WC predicts that SnSr<sub>2</sub> [Fm-3m, cubic] (remark: without LO-TO splitting) has a highest zone-center phonon frequency of 112 cm-1.
PBEsol predicts that Zn<sub>3</sub>PCl<sub>2</sub>I [Pm, monoclinic] (remark: without LO-TO splitting) has a highest zone-center phonon frequency of 393 cm-1.